Calculated properties

Formula  Space group  Method  Result
Sr2AlSi  No. 11  DFT (r2SCAN)  intraband plasma frequency 2.08 eV; Fermi-surface rms average of vF 3.06 ×10⁵ m/s; ρ0λ product 37.6 ×10⁻¹⁶ Ω m²; minimum unscreened plasma frequency 1.35 eV; largest principal value of ωp 2.41 eV; product of resistivity and electron mean free path along the most favourable axis 29.5 ×10⁻¹⁶ Ω m²
Ti6AlGe  No. 187  DFT (r2SCAN)  intraband plasma frequency 2.44 eV; Fermi-surface rms average of vF 2.45 ×10⁵ m/s; ρ0λ product 22.2 ×10⁻¹⁶ Ω m²; minimum unscreened plasma frequency 2.13 eV; largest principal value of ωp 2.97 eV; product of resistivity and electron mean free path along the most favourable axis 15.1 ×10⁻¹⁶ Ω m²
HfTi2Rh3  No. 123  DFT (r2SCAN)  intraband plasma frequency 3.63 eV; Fermi-surface rms average of vF 3.31 ×10⁵ m/s; ρ0λ product 13.5 ×10⁻¹⁶ Ω m²; minimum unscreened plasma frequency 2.44 eV; largest principal value of ωp 4.10 eV; product of resistivity and electron mean free path along the most favourable axis 11.1 ×10⁻¹⁶ Ω m²
Sr2YbS3  No. 164  r2SCAN+rVV10  intraband plasma frequency 0.95 eV; Fermi-surface rms average of vF 1.63 ×10⁵ m/s; ρ0λ product 162 ×10⁻¹⁶ Ω m²; minimum unscreened plasma frequency 0.92 eV; largest principal value of ωp 0.96 eV; product of resistivity and electron mean free path along the most favourable axis 147 ×10⁻¹⁶ Ω m²
Ba2IrZn3Sn4  P-4m2  DFT (r2SCAN)  intraband plasma frequency 4.42 eV; Fermi-surface rms average of vF 6.18 ×10⁵ m/s; ρ0λ product 17.2 ×10⁻¹⁶ Ω m²; minimum unscreened plasma frequency 2.41 eV; largest principal value of ωp 5.14 eV; product of resistivity and electron mean free path along the most favourable axis 13.1 ×10⁻¹⁶ Ω m²
Nd12Re5C15  No. 189  DFT (r2SCAN)  intraband plasma frequency 1.20 eV; Fermi-surface rms average of vF 2.08 ×10⁵ m/s; ρ0λ product 78.7 ×10⁻¹⁶ Ω m²; minimum unscreened plasma frequency 0.99 eV; largest principal value of ωp 1.53 eV; product of resistivity and electron mean free path along the most favourable axis 53.2 ×10⁻¹⁶ Ω m²
Sc5TiAl4  P4/mmm  DFT (r2SCAN)  intraband plasma frequency 2.61 eV; Fermi-surface rms average of vF 3.25 ×10⁵ m/s; ρ0λ product 26.1 ×10⁻¹⁶ Ω m²; minimum unscreened plasma frequency 1.28 eV; largest principal value of ωp 3.06 eV; product of resistivity and electron mean free path along the most favourable axis 19.3 ×10⁻¹⁶ Ω m²
ErGa6  No. 125  DFT (r2SCAN)  intraband plasma frequency 4.65 eV; Fermi-surface rms average of vF 9.96 ×10⁵ m/s; ρ0λ product 24.7 ×10⁻¹⁶ Ω m²; minimum unscreened plasma frequency 3.45 eV; largest principal value of ωp 5.14 eV; product of resistivity and electron mean free path along the most favourable axis 21.1 ×10⁻¹⁶ Ω m²
NiRhCu2  No. 12  DFT (r2SCAN)  intraband plasma frequency 5.79 eV; Fermi-surface rms average of vF 4.23 ×10⁵ m/s; ρ0λ product 7.05 ×10⁻¹⁶ Ω m²; minimum unscreened plasma frequency 4.83 eV; largest principal value of ωp 6.55 eV; product of resistivity and electron mean free path along the most favourable axis 5.63 ×10⁻¹⁶ Ω m²
ScZr2Al2  P4/mbm  DFT (r2SCAN)  intraband plasma frequency 3.42 eV; Fermi-surface rms average of vF 2.91 ×10⁵ m/s; ρ0λ product 14.0 ×10⁻¹⁶ Ω m²; minimum unscreened plasma frequency 2.20 eV; largest principal value of ωp 5.04 eV; product of resistivity and electron mean free path along the most favourable axis 7.50 ×10⁻¹⁶ Ω m²
U2Re2C3  No. 12  DFT (r2SCAN)  intraband plasma frequency 1.43 eV; Fermi-surface rms average of vF 1.53 ×10⁵ m/s; ρ0λ product 39.8 ×10⁻¹⁶ Ω m²; minimum unscreened plasma frequency 1.10 eV; largest principal value of ωp 1.69 eV; product of resistivity and electron mean free path along the most favourable axis 29.0 ×10⁻¹⁶ Ω m²
VNi2Pt5  No. 55  DFT (r2SCAN)  intraband plasma frequency 3.70 eV; Fermi-surface rms average of vF 2.74 ×10⁵ m/s; ρ0λ product 11.9 ×10⁻¹⁶ Ω m²; minimum unscreened plasma frequency 2.87 eV; largest principal value of ωp 4.48 eV; product of resistivity and electron mean free path along the most favourable axis 9.06 ×10⁻¹⁶ Ω m²
Y2NiPt3In2  No. 156  DFT (r2SCAN)  intraband plasma frequency 4.47 eV; Fermi-surface rms average of vF 4.96 ×10⁵ m/s; ρ0λ product 13.6 ×10⁻¹⁶ Ω m²; minimum unscreened plasma frequency 3.76 eV; largest principal value of ωp 4.78 eV; product of resistivity and electron mean free path along the most favourable axis 11.8 ×10⁻¹⁶ Ω m²
Fe13Ni3  No. 38  DFT (r2SCAN)  intraband plasma frequency 5.91 eV; Fermi-surface rms average of vF 4.82 ×10⁵ m/s; ρ0λ product 11.2 ×10⁻¹⁶ Ω m²; minimum unscreened plasma frequency 5.89 eV; largest principal value of ωp 5.93 eV; product of resistivity and electron mean free path along the most favourable axis 11.1 ×10⁻¹⁶ Ω m²
TaNbVW  No. 216  DFT (r2SCAN)  intraband plasma frequency 4.94 eV; Fermi-surface rms average of vF 4.30 ×10⁵ m/s; ρ0λ product 9.78 ×10⁻¹⁶ Ω m²
LaY2Mg  No. 99  DFT (r2SCAN)  intraband plasma frequency 2.32 eV; Fermi-surface rms average of vF 2.95 ×10⁵ m/s; ρ0λ product 28.2 ×10⁻¹⁶ Ω m²; minimum unscreened plasma frequency 1.50 eV; largest principal value of ωp 2.63 eV; product of resistivity and electron mean free path along the most favourable axis 22.2 ×10⁻¹⁶ Ω m²
Hf3Pd2Al7  No. 166  DFT (r2SCAN)  intraband plasma frequency 3.18 eV; Fermi-surface rms average of vF 4.84 ×10⁵ m/s; ρ0λ product 25.8 ×10⁻¹⁶ Ω m²; minimum unscreened plasma frequency 3.01 eV; largest principal value of ωp 3.25 eV; product of resistivity and electron mean free path along the most favourable axis 25.5 ×10⁻¹⁶ Ω m²
CoRuGa2  No. 123  DFT (r2SCAN)  intraband plasma frequency 4.61 eV; Fermi-surface rms average of vF 6.03 ×10⁵ m/s; ρ0λ product 14.3 ×10⁻¹⁶ Ω m²; minimum unscreened plasma frequency 4.50 eV; largest principal value of ωp 4.82 eV; product of resistivity and electron mean free path along the most favourable axis 12.7 ×10⁻¹⁶ Ω m²
CrMnFe2  No. 71  DFT (r2SCAN)  intraband plasma frequency 3.89 eV; Fermi-surface rms average of vF 4.39 ×10⁵ m/s; ρ0λ product 15.5 ×10⁻¹⁶ Ω m²; minimum unscreened plasma frequency 2.73 eV; largest principal value of ωp 4.57 eV; product of resistivity and electron mean free path along the most favourable axis 12.2 ×10⁻¹⁶ Ω m²
YRh2Zn10  Fmmm  DFT (r2SCAN)  intraband plasma frequency 5.08 eV; Fermi-surface rms average of vF 6.02 ×10⁵ m/s; ρ0λ product 12.2 ×10⁻¹⁶ Ω m²; minimum unscreened plasma frequency 4.81 eV; largest principal value of ωp 5.41 eV; product of resistivity and electron mean free path along the most favourable axis 11.1 ×10⁻¹⁶ Ω m²
Ni4RhZn5  No. 123  DFT (r2SCAN)  intraband plasma frequency 4.88 eV; Fermi-surface rms average of vF 5.47 ×10⁵ m/s; ρ0λ product 12.2 ×10⁻¹⁶ Ω m²; minimum unscreened plasma frequency 4.21 eV; largest principal value of ωp 5.18 eV; product of resistivity and electron mean free path along the most favourable axis 10.1 ×10⁻¹⁶ Ω m²
Ca4P  No. 221  r2SCAN+rVV10  intraband plasma frequency 1.50 eV; Fermi-surface rms average of vF 2.25 ×10⁵ m/s; ρ0λ product 59.6 ×10⁻¹⁶ Ω m²; transport spin polarization -54 %
Fe2PSe3  No. 6  DFT (r2SCAN)  intraband plasma frequency 1.12 eV; Fermi-surface rms average of vF 3.12 ×10⁵ m/s; ρ0λ product 132 ×10⁻¹⁶ Ω m²; minimum unscreened plasma frequency 0.70 eV; largest principal value of ωp 1.61 eV; product of resistivity and electron mean free path along the most favourable axis 73.1 ×10⁻¹⁶ Ω m²
Hf3NiRu2  P4/mmm  DFT (r2SCAN)  intraband plasma frequency 3.20 eV; Fermi-surface rms average of vF 4.05 ×10⁵ m/s; ρ0λ product 22.0 ×10⁻¹⁶ Ω m²; minimum unscreened plasma frequency 3.08 eV; largest principal value of ωp 3.26 eV; product of resistivity and electron mean free path along the most favourable axis 21.5 ×10⁻¹⁶ Ω m²
Cu3AlSe4  I-42m  DFT (r2SCAN)  intraband plasma frequency 3.30 eV; Fermi-surface rms average of vF 3.30 ×10⁵ m/s; ρ0λ product 16.8 ×10⁻¹⁶ Ω m²; minimum unscreened plasma frequency 3.26 eV; largest principal value of ωp 3.32 eV; product of resistivity and electron mean free path along the most favourable axis 16.2 ×10⁻¹⁶ Ω m²
Hf2ZrZnN  No. 63  DFT (r2SCAN)  intraband plasma frequency 3.74 eV; Fermi-surface rms average of vF 3.61 ×10⁵ m/s; ρ0λ product 14.3 ×10⁻¹⁶ Ω m²; minimum unscreened plasma frequency 2.51 eV; largest principal value of ωp 5.31 eV; product of resistivity and electron mean free path along the most favourable axis 8.24 ×10⁻¹⁶ Ω m²
In2USnTe4  No. 10  r2SCAN+rVV10  intraband plasma frequency 1.99 eV; Fermi-surface rms average of vF 3.35 ×10⁵ m/s; ρ0λ product 44.6 ×10⁻¹⁶ Ω m²; minimum unscreened plasma frequency 1.41 eV; largest principal value of ωp 2.48 eV; product of resistivity and electron mean free path along the most favourable axis 33.5 ×10⁻¹⁶ Ω m²
RhTe2S6  No. 12  r2SCAN+rVV10  intraband plasma frequency 1.46 eV; Fermi-surface rms average of vF 3.42 ×10⁵ m/s; ρ0λ product 81.0 ×10⁻¹⁶ Ω m²; minimum unscreened plasma frequency 0.67 eV; largest principal value of ωp 2.20 eV; product of resistivity and electron mean free path along the most favourable axis 37.0 ×10⁻¹⁶ Ω m²
CsYbGeTe3  No. 63  r2SCAN+rVV10  intraband plasma frequency 1.69 eV; Fermi-surface rms average of vF 2.02 ×10⁵ m/s; ρ0λ product 72.7 ×10⁻¹⁶ Ω m²; minimum unscreened plasma frequency 0.20 eV; largest principal value of ωp 2.89 eV; product of resistivity and electron mean free path along the most favourable axis 28.4 ×10⁻¹⁶ Ω m²
NaAg2Br4  No. 74  r2SCAN+rVV10  intraband plasma frequency 1.98 eV; Fermi-surface rms average of vF 2.56 ×10⁵ m/s; ρ0λ product 35.4 ×10⁻¹⁶ Ω m²; minimum unscreened plasma frequency 1.47 eV; largest principal value of ωp 2.66 eV; product of resistivity and electron mean free path along the most favourable axis 22.8 ×10⁻¹⁶ Ω m²
Cr2VO6  No. 60  r2SCAN+U  intraband plasma frequency 0.41 eV; Fermi-surface rms average of vF 1.11 ×10⁵ m/s; ρ0λ product 380 ×10⁻¹⁶ Ω m²; minimum unscreened plasma frequency 0.16 eV; largest principal value of ωp 0.55 eV; product of resistivity and electron mean free path along the most favourable axis 226 ×10⁻¹⁶ Ω m²
CaPtGe  Imm2  DFT (r2SCAN)  intraband plasma frequency 4.16 eV; Fermi-surface rms average of vF 6.23 ×10⁵ m/s; ρ0λ product 19.2 ×10⁻¹⁶ Ω m²; minimum unscreened plasma frequency 2.13 eV; largest principal value of ωp 5.70 eV; product of resistivity and electron mean free path along the most favourable axis 10.8 ×10⁻¹⁶ Ω m²